CoMg(111) in Fd-3m, slab: large
functional: RPBE
C adsorption energy (RPBE): 1.50 eV
O adsorption energy (RPBE): -1.51 eV
RPBE adsorption energy of C relative to that of O: 3.011 eV

CuPtNb6(110) in Pm-3, slab: large
functional: RPBE
C adsorption energy (RPBE): 0.39 eV

W4TiZr in F-43m
functional: RPBE
remark: −0.25 eV on another face
C adsorption energy (RPBE): -0.05 eV

Al2Fe3V(11-20) in P-3m1
functional: RPBE
C adsorption energy (RPBE): 1.37 eV
O adsorption energy (RPBE): -1.33 eV
RPBE adsorption energy of C relative to that of O: 2.71 eV

Fe3NiSi in P213, (111) surface
functional: RPBE
C adsorption energy (RPBE): 1.80 eV
O adsorption energy (RPBE): -1.23 eV
RPBE adsorption energy of C relative to that of O: 3.03 eV

RuSr4O6(11-20) in R-3c
functional: RPBE
C adsorption energy (RPBE): 3.76 eV

GaInAg2Te2Se2(001) in C2
functional: RPBE
remark: relaxed again to a volume 10% larger than its try's
C adsorption energy (RPBE): 4.29 eV

ZnPd2Nb(102) in P4/mmm, slab: large
functional: RPBE
C adsorption energy (RPBE): 1.90 eV
DFT-RPBE CH3 adsorption energy: 0.28 eV
relative adsorption energy Ead(C) − Ead(CH3) at the RPBE level: 1.62 eV

Ga2SrAs2(210) in P2/m
functional: RPBE
C adsorption energy (RPBE): 4.38 eV

SrZn2 in Imma
functional: RPBE
remark: relaxed again to a volume 10% larger than its try's
C adsorption energy (RPBE): 3.11 eV

ZnPd2 in Pnma
functional: RPBE
C adsorption energy (RPBE): 2.72 eV
DFT-RPBE CH3 adsorption energy: 1.15 eV
relative adsorption energy Ead(C) − Ead(CH3) at the RPBE level: 1.57 eV

Ga3Cu11 in Amm2
functional: RPBE
remark: relaxed again to a volume 8% larger than its try's
C adsorption energy (RPBE): 3.57 eV